Calculated properties

monoclinic zirconia, (C_O–Nb_Zr) defect complex, charge -2, spin 1/2, on the O site with 4 Zr at a mean 2.21 Å, about C1 symmetry, nucleus: O with 2 Zr at 2.03 to 2.12 Å and 1 Nb at 2.11 Å, 2.11 Å from the atom with the most spin; HSE; isotropic hyperfine interaction with the oxygen-17 nucleus 3.63 MHz; anisotropic ¹⁷O hyperfine coupling constant b (A∥ = a + 2b) -2.00 MHz; eQV_zz/h at the ¹⁷O nucleus -1.16 MHz; quadrupole asymmetry parameter 0.75; N↑ − N↓ in the atom's Voronoi cell 0.028 electrons; N_s↑ − N_s↓ in the atom's PAW sphere -0.001 electrons
orthorhombic disilicon dinitride oxide (space group Cmc2₁), substitutional vanadium impurity at the Si site, charge 0, spin 1/2, about C1 symmetry, nucleus: O with 1 Si at 1.62 Å and 1 V at 1.75 Å, 1.75 Å from the atom with the most spin; DD-PBE0 on HSE06 geometries; isotropic hyperfine interaction with the oxygen-17 nucleus 5.88 MHz; anisotropic ¹⁷O hyperfine coupling constant b (A∥ = a + 2b) -3.46 MHz; eQV_zz/h at the ¹⁷O nucleus -3.09 MHz; N↑ − N↓ in the atom's Voronoi cell 0.006 electrons
cubic magnesium oxide (space group Fm3̄m), (Ti_Mg–Vac_O) defect complex, charge -1, spin 3/2, about C4v symmetry, nucleus: O with 6 Mg at 2.06 to 2.15 Å, 3.57 Å from the atom with the most spin, mean of 4 alike; DD-PBE0 on HSE06 geometries; isotropic hyperfine interaction with the oxygen-17 nucleus -7.25 MHz; anisotropic ¹⁷O hyperfine coupling constant b (A∥ = a + 2b) -1.02 MHz; eQV_zz/h at the ¹⁷O nucleus 0.26 MHz; N↑ − N↓ in the atom's Voronoi cell 0.020 electrons
monoclinic gallium oxide, Cd_Ga center, charge 0, spin 1/2, on the Ga site with 6 O at a mean 2.00 Å, about C1 symmetry, nucleus: O with 3 Ga at 1.85 to 2.05 Å and 1 Cd at 2.21 Å, 3.07 Å from the atom with the most spin; PBEsol on HSE06 geometries; isotropic hyperfine interaction with the oxygen-17 nucleus -1.75 MHz; anisotropic ¹⁷O hyperfine coupling constant b (A∥ = a + 2b) -7.50 MHz; eQV_zz/h at the ¹⁷O nucleus -2.71 MHz; N↑ − N↓ in the atom's Voronoi cell 0.046 electrons
cubic yttrium oxide, Zn_Y center, charge -2, spin 1/2, on the Y site with 6 O at a mean 2.28 Å, about C1 symmetry, nucleus: O with 1 Zn at 2.00 Å and 3 Y at 2.24 to 2.29 Å, 2.0 Å from the atom with the most spin; PBEsol on HSE06 geometries (remark: this charge is never the stable one); isotropic hyperfine interaction with the oxygen-17 nucleus -41.1 MHz; anisotropic ¹⁷O hyperfine coupling constant b (A∥ = a + 2b) -6.79 MHz; eQV_zz/h at the ¹⁷O nucleus -2.69 MHz; N↑ − N↓ in the atom's Voronoi cell 0.052 electrons
rutile GeO2 (space group P42/mnm), N on O's site next to a vacancy of O, charge 0, spin 1/2, about C2v symmetry, nucleus: O with 3 Ge at 1.87 to 1.93 Å, 3.99 Å from the atom with the most spin, mean of 4 alike; PBEsol on HSE06 geometries (remark: this charge is never the stable one); isotropic hyperfine interaction with the oxygen-17 nucleus -25.1 MHz; anisotropic ¹⁷O hyperfine coupling constant b (A∥ = a + 2b) -1.56 MHz; eQV_zz/h at the ¹⁷O nucleus 7.55 MHz; N↑ − N↓ in the atom's Voronoi cell 0.018 electrons
zircon-type ZrSiO₄, Hᵢ center, charge 0, spin 1/2, about C1 symmetry, nucleus: O with 1 Si at 1.64 Å and 2 Zr at 2.19 to 2.31 Å, 4.02 Å from the atom with the most spin; PBEsol on HSE06 geometries (remark: this charge is never the stable one); isotropic hyperfine interaction with the oxygen-17 nucleus -5.98 MHz; anisotropic ¹⁷O hyperfine coupling constant b (A∥ = a + 2b) -0.17 MHz; eQV_zz/h at the ¹⁷O nucleus -2.23 MHz; N↑ − N↓ in the atom's Voronoi cell 0.003 electrons
anatase titanium dioxide (space group I4₁/amd), Y_Ti center, charge 0, spin 1/2, about C2v symmetry, nucleus: O with 2 Ti at 2.14 Å and 1 Y at 2.33 Å, with the most spin; r2SCAN on HSE06 geometries (remark: a lower, rearranged state exists; in a test radical the isotropic part was over 25% off the all-electron value); isotropic hyperfine interaction with the oxygen-17 nucleus -98.1 MHz; anisotropic ¹⁷O hyperfine coupling constant b (A∥ = a + 2b) -124 MHz
antiferrodistortive strontium titanate, Pt_Ti center, charge -1, spin 1/2, about C1 symmetry, nucleus: O with 1 Ti at 1.92 Å, 1 Pt at 2.00 Å and 4 Sr at 2.62 to 2.90 Å, 2.0 Å from the atom with the most spin; HSE (remark: some of the distortion may be the host's own); isotropic hyperfine interaction with the oxygen-17 nucleus -12.3 MHz; anisotropic ¹⁷O hyperfine coupling constant b (A∥ = a + 2b) -1.83 MHz; eQV_zz/h at the ¹⁷O nucleus -6.02 MHz; quadrupole asymmetry parameter 0.04; N↑ − N↓ in the atom's Voronoi cell 0.009 electrons; N_s↑ − N_s↓ in the atom's PAW sphere 0.001 electrons
alpha-Al2O3 (space group R-3c), Cl on O's site next to Zn on Al's site, charge +1, spin 1/2, about C1 symmetry, nucleus: O with 4 Al at 1.88 to 2.05 Å, 2.39 Å from the atom with the most spin; PBEsol on HSE06 geometries; isotropic hyperfine interaction with the oxygen-17 nucleus -17.5 MHz; anisotropic ¹⁷O hyperfine coupling constant b (A∥ = a + 2b) -33.6 MHz; eQV_zz/h at the ¹⁷O nucleus -1.61 MHz; N↑ − N↓ in the atom's Voronoi cell 0.208 electrons
ordered Hf₀.₅Zr₀.₅O₂ (space group Pc), (Al_Hf–N_O) defect complex, polar orthorhombic phase, Hf and Zr in alternate (001) planes, charge -1, spin 1/2, on the O site with 2 Hf and 1 Zr at a mean 2.11 Å, about C1 symmetry, nucleus: O with 1 Hf at 2.02 Å and 2 Zr at 2.02 to 2.12 Å, 2.9 Å from the atom with the most spin; r2SCAN on HSE06 geometries (remark: this charge is never the stable one; in a test radical the isotropic part was over 25% off the all-electron value); isotropic hyperfine interaction with the oxygen-17 nucleus -8.06 MHz; anisotropic ¹⁷O hyperfine coupling constant b (A∥ = a + 2b) -2.98 MHz
ferroelectric orthorhombic hafnium oxide, (C_O–F_O) defect complex, charge +2, spin 1/2, on the O site with 3 Hf at a mean 2.10 Å and the O site with 3 Hf at a mean 2.10 Å, about C1 symmetry, nucleus: O with 4 Hf at 2.12 to 2.23 Å, 4.61 Å from the atom with the most spin; HSE (remark: the electron may be partly the host's own); isotropic hyperfine interaction with the oxygen-17 nucleus -7.10 MHz; anisotropic ¹⁷O hyperfine coupling constant b (A∥ = a + 2b) -1.43 MHz; eQV_zz/h at the ¹⁷O nucleus -1.55 MHz; quadrupole asymmetry parameter 0.08; N↑ − N↓ in the atom's Voronoi cell 0.009 electrons; N_s↑ − N_s↓ in the atom's PAW sphere 0.001 electrons